First-principles data

| formula | space group | system | functional | remark | work function Φ [eV] |
|---|---|---|---|---|---|
| Fe3Pt2Ni | C2/m | (100) surface, 12.8 Å film | TASK | - | 4.51 |
| Ni$_2$CoRu | P$\bar{6}$m2, #187 | (11$\bar{2}$0)-oriented surface, 5.1 Å film | r²SCAN | doubtful | 4.36 |